Computed values

amorphous oxide with a metal composition of In:Ga:Zn = 10:1:1, O atom (bonded to 3 In and 1 Ga; 3.09 Å from the defect) at an O vacancy (charge 0; the missing O was bonded to 2 In and 1 Ga; nearest metals Ga at 1.5 Å, In at 1.6 Å, In at 2.3 Å, In at 3.2 Å and In at 3.5 Å)
functional: DFT (r2SCAN)
remark: such values missed their lab check; a learned potential made the glass
nuclear quadrupole coupling constant C_Q of ¹⁷O: -3.53 MHz
quadrupolar asymmetry: 0.39

pre-reactive complex of the abstraction MoO2Br2 + GeH3 → MoO2Br + GeH3Br in the gas phase, doublet
functional: ωB97X-D3(BJ)
distance between the Mo and Br atoms whose bond is broken in the reaction: 2.43 Å
Mayer bond order of the Mo–Br bond broken in the reaction: 0.97
Ge-Br bond distance (bond that forms during the reaction): 3.19 Å
Mayer bond order of the Ge–Br bond formed in the reaction: 0.08

the reaction CH* + O* → OH* + C* on Ir(100)
functional: r2SCAN+rVV10//rev-vdW-DF2
remark: not checked against measurements
reaction energy for separately adsorbed reactants and products: 0.00 eV

α-cristobalite SiO2(101) with 4.9 NH2 per 100 Å², etch step (*O)2SiF2 + HCl(g) → (*O)SiClF2 + *OH (HCl breaking the Si-O back bond; once the site has reacted with 1 HF), 1.63 nm² cell
functional: transition-state theory on HSE06-D3(BJ)//r2SCAN+rVV10 with a CCSD(T) cluster correction
remark: r2SCAN+rVV10 missed its lab check on barriers; a proton is already shared or passed in the adsorbed state; the surface is metastable, as it has a lower form
log10 of the rate constant in s⁻¹ for reaction from the adsorbed state at 25 °C: -16.3
log10 of the rate constant in s⁻¹ for reaction from the adsorbed state at 250 °C: -4.0
log10 of the rate constant in s⁻¹ for reaction from the adsorbed state at 600 °C: 2.5

Al(CH3)2Cl* → Al(CH3)Cl* + CH3* on Al-terminated Al3Ta(110) with 8.6 CH3 nm⁻² preadsorbed, 1.4 nm² cell
functional: harmonic transition-state theory on RPBE//rev-vdW-DF2
remark: the layer has a lower arrangement that the search missed; the layer rearranges into a higher form than its reference, and a lower one may exist; may be too fast, as any rise to the separated fragments isn't counted
log10 of the reactive uptake coefficient at 300 °C, excluding site blocking by the layer: -48.6

reaction SiH3CH3* → SiH2CH3* + H* on Si-terminated tetragonal MoSi2(112) precovered with 3.6 (Cp) per nm², 1.65 nm² cell
functional: r2SCAN+rVV10//rev-vdW-DF2
remark: the same calculation in rev-vdW-DF2 missed its lab check on clean surfaces' barriers; the layer rearranges into a higher form than its reference, and a lower one may exist; the search may have missed a lower arrangement of the layer
energy barrier for the surface reaction from the adsorbed initial state: 1.04 eV
transition-state energy relative to the separately adsorbed products: 1.29 eV
apparent activation barrier, referenced to the gas-phase reactant: 0.73 eV

clean Si(111)-(2×2) adatom–rest-atom surface, C atom (in C5H7O2; bonded to 3 H and C; one of 2 alike) of reacted acetylacetone (enol) (split into C5H7O2 (on Si) and H (on Si)), coverage 0.65 per nm²
functional: HSE06 ΔSCF on r2SCAN+rVV10 geometries
remark: the real surface's full reconstruction is left out; other products may be lower; less sure, as electrons probably drifted into a level that the hole pulls down
C 1s binding energy (referenced to the vacuum level of the adsorbate-free surface, calibrated to one measured line): 290.31 eV

non-crystalline In-Ga oxide of metal composition In:Ga = 1:1, Ga atom (bonded to 5 O; 3.70 Å from the defect) at an O vacancy holding two H (charge 0; as two H on metals; the missing O was bonded to 3 Ga; nearest metals Ga at 1.6 Å, Ga at 2.1 Å, Ga at 2.4 Å, In at 3.3 Å and Ga at 3.4 Å)
functional: HSE06 on r2SCAN geometries
remark: such values missed their lab check; a learned potential made the glass; includes a lasting rearrangement of the glass
nuclear quadrupole coupling constant C_Q of ⁷¹Ga: -27.7 MHz

free-standing (011) slab of polar orthorhombic (Pca21) Hf0.5Zr0.5O2 with 12 cation layers, polar axis c, Hf and Zr in alternate planes, bare
functional: r2SCAN+rVV10
remark: not checked against measurements; it may have no barrier to the lower form; only metastable
average net cation charge from Bader analysis in cation layer 1, counted from the face with positive bound charge: 2.57 e
average net cation charge from Bader analysis in cation layer 2, counted from the face with positive bound charge: 2.64 e
average net cation charge from Bader analysis in cation layer 3, counted from the face with positive bound charge: 2.67 e
average net cation charge from Bader analysis in cation layer 4, counted from the face with positive bound charge: 2.67 e
average net cation charge from Bader analysis in cation layer 5, counted from the face with positive bound charge: 2.67 e
average net cation charge from Bader analysis in cation layer 6, counted from the face with positive bound charge: 2.67 e

non-crystalline In-Zn oxide of metal composition In:Zn = 5:1, O atom (of a hydroxyl; neighbours In at 2.14 Å (which has 5 O), In at 2.15 Å (6 O); H at 1.000 Å; 1.0 Å from the defect) at interstitial H (charge -1; as a hydroxyl; nearest metals In at 2.6 Å, In at 2.7 Å, In at 2.7 Å, In at 3.0 Å and In at 3.1 Å)
functional: r2SCAN ΔSCF
remark: a learned potential made the glass; it may ionize in a larger cell; metals trap two of the electrons, and in HSE06 such forms are almost never as stable as charge +1; includes a lasting rearrangement of the glass; without the cell's charged background, about 0.2 eV higher per unit of positive charge
O 1s core-level shift (CLS) from the mean O binding energy in the pristine film: 0.27 eV

decomposition of Si2H6* to SiH3SiH2* + H* over silicon-terminated NbSi2(10-12) with preadsorbed iodine (5.2 atoms/nm²), 1.53 nm² cell
functional: harmonic transition-state theory on r2SCAN+rVV10//rev-vdW-DF2
remark: the same calculation in rev-vdW-DF2 missed its lab check on clean surfaces' barriers; the surface itself rearranges; an adsorbed state may be short-lived; the layer rearranges into a higher form than its reference, and a lower one may exist; no saddle, as the path falls straight to the products
log10 of the forward rate constant in s⁻¹ at 200 °C: 11.6
log10 of the forward rate constant in s⁻¹ at 300 °C: 11.4
log10 of the forward rate constant in s⁻¹ at 400 °C: 11.3

cubic SrTiO3 (space group Pm-3m), Re on Sr's site
functional: DD-RSH-CAM
distance between Re and its nearest neighbor O in the +1 charge state: 1.93 Å
rhenium displacement from the lattice site in the +1 charge state: 1.12 Å

bare amorphous Al2O3, one impact of a neutral 15 eV Ar atom, incident along the normal, aimed at a point 0.1 Å from the highest atom, which is O, on a line that passes 0.10 Å from O at the top and 1.49 Å from Al 0.5 Å below the top, slab at 0 K
functional: r2SCAN molecular dynamics
remark: not checked against measurements; the total energy wasn't well conserved; one trajectory, not a mean; a learned potential made the glass
final kinetic energy of the scattered Ar atom: 0.15 eV
fraction of incident energy retained by the reflected Ar: 1.0 %

amorphous oxide with a metal composition of In:Ga:Zn = 1:3:2, O atom (bonded to 3 Ga; 2.74 Å from the defect) at interstitial H (charge -1; as a hydroxyl; nearest metals Ga at 2.4 Å, Ga at 2.7 Å, Ga at 2.7 Å, Zn at 2.7 Å and Zn at 2.7 Å)
functional: LAK on r2SCAN geometries
remark: such values missed their lab check; a learned potential made the glass; metals trap two of the electrons, and in HSE06 such forms are almost never as stable as charge +1; includes a lasting rearrangement of the glass
nuclear quadrupole coupling constant C_Q of ¹⁷O: 6.09 MHz

Ge (space group Fd-3m), interstitial Ag at the perfect screw dislocation, Burgers vector 1/2⟨110⟩, line along ⟨110⟩, core structure: glide set, reconstructed with a double period, one defect per 16.1 Å of line
functional: HSE06 on r2SCAN geometries
remark: the same calculation in r2SCAN missed its lab check in Si; the clean core has a lower form, which was corrected for; an electronic state is unsure
segregation energy to the dislocation with EF at VBM + 0.17 eV, sign chosen so that positive means attraction: 1.27 eV
segregation energy to the dislocation with EF at VBM + 0.42 eV, sign chosen so that positive means attraction: 1.27 eV

zinc blende GaN with Li on 2.08% of the cation sites and Ti on 4.17% of the cation sites, stress-free, one quasi-random Ga45Ti2LiN48 cell
functional: HSE06 on r2SCAN+rVV10 geometries
remark: not checked against measurements
energy relative to the wurtzite-type (B4) structure: 27.4 meV per formula unit